First-principles data

Al3P2As in Pmn21 by LMBJ -> hole mass (harmonic mean over directions) 0.459 m_e
SrPdAg4 in P-6m2, #187, biaxially strained by -2% in the (10-10) plane by r2SCAN -> lowest optical phonon at the zone centre (negative if imaginary) 55.47 cm⁻¹
LuHf2NbO8 in I-4, #82 by PBEsol -> elastic constant C11 354.0 GPa, elastic constant C12 117.2 GPa, elastic constant C13 91.61 GPa, elastic constant C33 300.5 GPa, elastic constant C44 31.69 GPa
CuAuCdGeTe4 in I-4, #82 by HSE06 -> theoretical band gap 0.3 eV